First-principles data

YNi4As2 in P42/mnm, (001) surface, 7.5 Å film / HSE06 / work function 4.4 eV